{"formula": "Be4SO3", "sg": "P-43m", "xc": "r²SCAN", "effective mass of electrons [m_0]": 0.46}
{"formula": "CaMgPH", "sg": "P4/nmm", "xc": "mBJ", "effective mass of electrons [m_0]": 0.47}
{"formula": "KGaGeSeS3", "sg": "P1", "xc": "DFT-LDA", "effective mass of electrons [m_0]": 0.48}
{"formula": "Zn2SeTe", "sg": "P3m1", "xc": "GAM", "effective mass of electrons [m_0]": 0.08}
{"formula": "Ba5S4Se", "sg": "C2/m", "xc": "GGA-PBEsol", "remark": "doubtful", "effective mass of electrons [m_0]": 0.42}
{"formula": "BiNa2H", "sg": "I4mm", "xc": "r²SCAN", "remark": "doubtful", "effective mass of electrons [m_0]": 0.13}
{"formula": "RuHfI6", "sg": "P-31m", "xc": "HLE16", "remark": "doubtful", "effective mass of electrons [m_0]": 2.09}
{"formula": "NbTaCs2O6", "sg": "Imm2", "xc": "r²SCAN", "effective mass of electrons [m_0]": 1.54}
{"formula": "RhTiLiGe", "sg": "F-43m", "xc": "LMBJ", "effective mass of electrons [m_0]": 0.77}
{"formula": "PtRuTiHfSb2", "sg": "Cc", "xc": "r²SCAN", "remark": "doubtful", "effective mass of electrons [m_0]": 0.79}
{"formula": "Al3CuAs2Se2", "sg": "P-4m2", "xc": "DFT-LDA", "effective mass of electrons [m_0]": 0.13}
{"formula": "Bi2TeS3", "sg": "P1", "xc": "GGA-PBEsol", "remark": "doubtful", "effective mass of electrons [m_0]": 0.23}